Calculations on the HF + Si(OH)2(CF3)(OSiH3) reaction yielding SiH3(OH) + SiF(OH)2(CF3) in water (purely implicit solvation in pure water, undissociated molecules at 1 M) with PBE0-D3(BJ)/SMD//B3LYP-D4 (remark: checked against only a few measurements; the continuum hydrates HF too weakly) yield a free-energy change ΔG from reactants to products at 25 °C of -18.9 kJ mol⁻¹.
With r2SCAN-D4/SMD//B3LYP-D4, we obtain for the H2O + Si(OH)3(CH2SiF3) reaction yielding Si(OH)3(CH3) + SiF3(OH) in water (purely implicit solvation in pure water, undissociated molecules at 1 M) (remark: checked against only a few measurements) a free-energy change ΔG from reactants to products at 25 °C of -87.8 kJ mol⁻¹.
With ωB97M-V/SMD//B3LYP-D4, we obtain for the Si(OH)(CH3)(OSiH3)2 + NH2OH reaction yielding CH4 + Si(OH)(ONH2)(OSiH3)2 in water (purely implicit solvation in pure water, undissociated molecules at 1 M) (remark: checked against only a few measurements) a free-energy change ΔG from reactants to products at 25 °C of -84.2 kJ mol⁻¹ and an electronic energy difference ΔEel (products minus reactants) of -91.5 kJ mol⁻¹.
Calculations on the aqueous-phase reaction between H2O and W(O)2(OH)(NHW(O)2(OH)) producing W(O)2(OH)(NH2) and W(O)2(OH)2 (purely implicit solvation in pure water, undissociated molecules at 1 M) with PBE0-D3(BJ)/SMD//B3LYP-D4 (remark: checked against only a few measurements) yield a free-energy change ΔG from reactants to products at 25 °C of -48.0 kJ mol⁻¹.
With DLPNO-CCSD(T)/CBS//B3LYP-D4 plus ωB97M-V/SMD solvation, we obtain for the H2O2 + Zn(OH)(SeH)(H2O)2 reaction yielding H2O + Zn(OH)(OSeH)(H2O)2 in water (purely implicit solvation in pure water, undissociated molecules at 1 M) (remark: checked against only a few measurements) a free-energy change ΔG from reactants to products at 25 °C of -161.6 kJ mol⁻¹.
Calculations on the aqueous reaction SiF3(CH=CH2) + H2O → CH2(=CH2) + SiF3(OH) (purely implicit solvation in pure water, undissociated molecules at 1 M) with ωB97M-V/C-PCM//B3LYP-D4 (remark: checked against only a few measurements) yield a free-energy change ΔG from reactants to products at 25 °C of -98.5 kJ mol⁻¹.
Calculations on the HOCl + Ge(SiH3)4 reaction yielding HCl + Ge(SiH3)3(OSiH3) in water (purely implicit solvation in pure water, undissociated molecules at 1 M) with ωB97M-V/SMD//B3LYP-D4 (remark: checked against only a few measurements) yield a free-energy change ΔG from reactants to products at 25 °C of -314.6 kJ mol⁻¹ and an electronic energy difference ΔEel (products minus reactants) of -317.6 kJ mol⁻¹.
With PBE0-D3(BJ)/SMD//B3LYP-D4, we obtain for the aqueous-phase reaction between H2O2 and Hf(OH)3(OHfF2(OH)) producing HfF2(OH)(OOH) and Hf(OH)4 (purely implicit solvation in pure water, undissociated molecules at 1 M) (remark: checked against only a few measurements) a free-energy change ΔG from reactants to products at 25 °C of 12.2 kJ mol⁻¹.
With ωB97M-V/C-PCM//B3LYP-D4, we obtain for the reaction of [SiF3(SiH2BH3)]⁻ with H2O2 in water to give [SiF3(OSiH2BH3)]⁻ and H2O (purely implicit solvation in pure water, undissociated molecules at 1 M) (remark: checked against only a few measurements) a free-energy change ΔG from reactants to products at 25 °C of -526.0 kJ mol⁻¹.
Calculations on the CH3C(O)OOH + GeH(GeH3)(SiH3)2 reaction yielding CH3COOH + Ge(OH)(GeH3)(SiH3)2 in water (purely implicit solvation in pure water, undissociated molecules at 1 M) with r2SCAN-D4/SMD//B3LYP-D4 (remark: checked against only a few measurements) yield a free-energy change ΔG from reactants to products at 25 °C of -334.6 kJ mol⁻¹.
With LC-ωPBE-D3(BJ)/SMD//B3LYP-D4, we obtain for the aqueous reaction Si(NH2)2(NHSiH3)2 + H2O2 → NH3 + Si(NH2)(OOH)(NHSiH3)2 (undissociated molecules at 1 mol/L in pure water, no explicit solvent) (remark: checked against only a few measurements) a free-energy change ΔG from reactants to products at 25 °C of -30.2 kJ mol⁻¹.
Calculations on the transformation of H3PO4 + Ge(GeH3)3(OGeH3) into P(O)(OH)2(OGe(GeH3)3) + GeH3(OH) with H2O as the solvent (purely implicit solvation in pure water, undissociated molecules at 1 M) with PBE0-D3(BJ)/SMD//B3LYP-D4 (remark: checked against only a few measurements) yield a free-energy change ΔG from reactants to products at 25 °C of -20.5 kJ mol⁻¹.
With r2SCAN-D4/SMD//B3LYP-D4, we obtain for the aqueous reaction HCl + Al(OH)2(NH2)(H2O) → NH3 + AlCl(OH)2(H2O) (undissociated molecules at 1 mol/L in pure water, no explicit solvent) (remark: checked against only a few measurements) a free-energy change ΔG from reactants to products at 25 °C of -11.4 kJ mol⁻¹.
With PBE0-D3(BJ)/SMD//B3LYP-D4, we obtain for the aqueous reaction HF + B(NH2)2(NHB(NH2)2) → BF(NH2)2 + B(NH2)3 (undissociated molecules at 1 mol/L in pure water, no explicit solvent) (remark: checked against only a few measurements; the continuum hydrates HF too weakly) a free-energy change ΔG from reactants to products at 25 °C of -67.3 kJ mol⁻¹.
Calculations on the aqueous reaction SiF3(CH=CH2) + HF → CH2(=CH2) + SiF4 (purely implicit solvation in pure water, undissociated molecules at 1 M) with ωB97M-V/C-PCM//B3LYP-D4 (remark: checked against only a few measurements) yield a free-energy change ΔG from reactants to products at 25 °C of -107.8 kJ mol⁻¹.
Calculations on the HF + Si(OH)3(CH2SiF3) reaction yielding Si(OH)3(CH3) + SiF4 in water (purely implicit solvation in pure water, undissociated molecules at 1 M) with PBE0-D3(BJ)/SMD//B3LYP-D4 (remark: checked against only a few measurements; the continuum hydrates HF too weakly) yield a free-energy change ΔG from reactants to products at 25 °C of -89.4 kJ mol⁻¹.